1. RbKAgAs (Ama2): r2SCAN+rVV10 mean atomic volume 30.6 Å³/atom
2. monoclinic TiMnCa2O6 (P2_1/c): r2SCAN+U mean atomic volume 10.7 Å³/atom